PBE predicts that the (010) surface of MgZn2O3 (Imm2) (9.8 Å film) has a specific surface energy of 0.90 J/m2.

PET-MAD-S 1.6 (machine-learned potential) predicts that B2 ZnLa(110) (slab thickness = 5.3 Å) has a specific surface energy of 0.85 J/m2.

PBEsol predicts that GaZnPS(11-20) (R3m, rhombohedral) (slab thickness = 3.8 Å) has a specific surface energy of 0.56 J/m2.

LDA gives ZnYAsO(100) (P4/nmm, tetragonal) (slab thickness = 5.9 Å) (remark: doubtful: it includes the strain energy of another functional's geometry) a specific surface energy of 1.25 J/m2.

LDA gives Al4WTi(010) (Amm2, orthorhombic) (slab thickness = 9.6 Å) (remark: doubtful: it includes the strain energy of another functional's geometry) a specific surface energy of 1.97 J/m2.

revPBE gives CaF2-type nickel disilicide(110) (slab thickness = 11.4 Å) (remark: doubtful: it includes the strain energy of another functional's geometry) a specific surface energy of 0.96 J/m2.

PET-OMat-S (machine-learned potential) gives Co2Rh(11-20) (P-3m1, trigonal) (slab thickness = 3.9 Å) a specific surface energy of 2.32 J/m2.

PET-OMat-S (machine-learned potential) predicts that GaHf2(101) (I4/mcm, tetragonal) (slab thickness = 10.4 Å) has a specific surface energy of 1.78 J/m2.

r2SCAN gives ZrHfN(100) (Pmn2_1, orthorhombic) (slab thickness = 6.6 Å) (remark: doubtful: it includes the strain energy of another functional's geometry) a specific surface energy of 2.42 J/m2.

r2SCAN gives the (010) surface of GeSiO4 (Cmmm) (6.1 Å film) a specific surface energy of 1.03 J/m2.

PBE+D3 gives 1H-AlCaSi(11-20) (P-6m2, hexagonal) (slab thickness = 10.5 Å) (remark: doubtful: it includes the strain energy of another functional's geometry) a specific surface energy of 1.19 J/m2.

LDA predicts that Ti3Se4(0001) (P6_3/m, hexagonal) (slab thickness = 3.6 Å) (remark: doubtful: it includes the strain energy of another functional's geometry) has a specific surface energy of 0.68 J/m2.

r2SCAN predicts that CdAg2Mg(110) (Fm-3m, cubic) (slab thickness = 7.0 Å) (remark: doubtful: it includes the strain energy of another functional's geometry) has a specific surface energy of 0.87 J/m2.

PBEsol gives BiAgOTe(100) (P4/nmm, tetragonal) (slab thickness = 4.1 Å) a specific surface energy of 0.45 J/m2.

LDA gives the (11-20) surface of CdZnS2 (R3m) (6.0 Å film) (remark: doubtful: it includes the strain energy of another functional's geometry) a specific surface energy of 0.64 J/m2.

PBE predicts that the (11-20) surface of InAlBi2 (R-3m) (8.5 Å film) has a specific surface energy of 0.33 J/m2.

LDA gives BiIn2(11-20) (P-6m2, hexagonal) (slab thickness = 8.1 Å) (remark: doubtful: it includes the strain energy of another functional's geometry) a specific surface energy of 0.45 J/m2.

r2SCAN predicts that ilmenite potassium metaantimonate(11-20) (slab thickness = 11.0 Å) (remark: doubtful: it includes the strain energy of another functional's geometry) has a specific surface energy of 0.74 J/m2.

optB88-vdW predicts that CdAg2(001) (Immm, orthorhombic) (slab thickness = 9.0 Å) (remark: doubtful: it includes the strain energy of another functional's geometry) has a specific surface energy of 1.03 J/m2.

LDA predicts that zinc-blende gallium bismuthide(110) (slab thickness = 11.2 Å) (remark: doubtful: it includes the strain energy of another functional's geometry) has a specific surface energy of 0.53 J/m2.

PBE gives Cu2Mn(0001) (P-3m1, trigonal) (slab thickness = 12.5 Å) (remark: doubtful) a specific surface energy of 1.55 J/m2.

optB88-vdW gives GaInN2(11-20) (R-3m, rhombohedral) (slab thickness = 6.3 Å) (remark: doubtful: it includes the strain energy of another functional's geometry) a specific surface energy of 1.37 J/m2.

PBE predicts that Bi3AlGa2(100) (I-4m2, tetragonal) (slab thickness = 9.0 Å) (remark: doubtful: it includes the strain energy of another functional's geometry) has a specific surface energy of 0.32 J/m2.

PBE predicts that BiAlNiPd(110) (Pmn2_1, orthorhombic) (slab thickness = 10.5 Å) has a specific surface energy of 0.81 J/m2.

SevenNet-0 (machine-learned potential) gives antifluorite magnesium stannide(111) (slab thickness = 3.9 Å) a specific surface energy of 0.56 J/m2.

PW91 gives WSBr(001) (F-43m, cubic) (slab thickness = 5.0 Å) (remark: doubtful: it includes the strain energy of another functional's geometry) a specific surface energy of 0.35 J/m2.

LDA gives the (100) surface of NiCuAl (Imm2) (6.8 Å film) (remark: doubtful: it includes the strain energy of another functional's geometry) a specific surface energy of 2.57 J/m2.

r2SCAN gives the (001) facet of SnSe2 (tin(IV) selenide) (Fd-3m, cubic) (slab thickness = 8.3 Å) (remark: doubtful: it includes the strain energy of another functional's geometry) a specific surface energy of 0.30 J/m2.

PW91 gives the (001) surface of MgZr2O5 (Cmcm) (10.4 Å film) (remark: doubtful: it includes the strain energy of another functional's geometry) a specific surface energy of 1.43 J/m2.

SevenNet-l3i5 (machine-learned potential) gives the (110) surface of Heusler TiCo2Sn (Fm-3m) (6.5 Å film) a specific surface energy of 1.31 J/m2.

PBEsol predicts that Al3Ru2(001) (I4/mmm, tetragonal) (slab thickness = 21.4 Å) has a specific surface energy of 1.43 J/m2.

LDA gives ZrTi2CN2(11-20) (P3m1, trigonal) (slab thickness = 6.2 Å) (remark: doubtful: it includes the strain energy of another functional's geometry) a specific surface energy of 3.38 J/m2.